Simulation summary

## Cu2ZnTiSe4 (space group I-42m)
SevenNet-0 (machine-learned potential) results
energy of formation: -0.59 eV/atom

## LaIrH6 (space group R-3m)
BLYP results
energy of formation: -0.49 eV/atom

## BaCaPd2Si2 (space group P4mm)
DFT-HSE06 results
remark: doubtful: it includes the strain energy of another functional's geometry
energy of formation: -0.68 eV/atom

## BaMgBiF (space group P4/nmm)
SOGGA results
energy of formation: -1.87 eV/atom